Rb2SeCl4IBr (space group I4mm, tetragonal) was studied in BLYP (remark: doubtful: the cell and its end members may not have kept one structure), where its alloy formation enthalpy from the I4/mmm parent compounds Rb2SeCl4Br2 and Rb2SeCl4I2 equals 2.131 meV atom⁻¹.